Simulation summary

Crystal, Symmetry, Method, Result
Co9InSn2, P-3m1, GGA-PBEsol, volumetric mass density 9.697 g cm⁻³; average nearest-neighbor distance 2.518 angstrom; lattice parameter a 4.142 angstrom; lattice parameter c 10.17 angstrom; average nearest-neighbor distance at the 14-coordinate In site 2.702 angstrom
Al2BN2Sb, P3m1, r²SCAN, volumetric mass density 4.418 g cm⁻³; average nearest-neighbor distance 1.903 angstrom; lattice parameter a 3.139 angstrom; lattice parameter c 18.90 angstrom; first-shell ⟨d⟩ at the Sb site 2.169 angstrom
CaInLaLi, No. 131, r²SCAN, volumetric mass density 4.175 g cm⁻³; average nearest-neighbor distance 3.387 angstrom
ZrRuCoGe, F-43m, r²SCAN, volumetric mass density 9.155 g cm⁻³; average nearest-neighbor distance 2.672 angstrom; lattice parameter a 6.171 angstrom; average nearest-neighbor distance at the 8-coordinate Ge site 2.672 angstrom